r2SCAN meta-GGA gives O substituting for N (site 1 of 6) in YSc3In2N6 (space group P3m1) (1 in 24) a cell parameter a of 3.272 Å, a c-axis lattice parameter of 15.94 Å, a doped-site bond distance d_avg, averaged over the 6 nearest neighbours of 2.347 Å and a volumetric strain based on volume per atom of -0.116 %.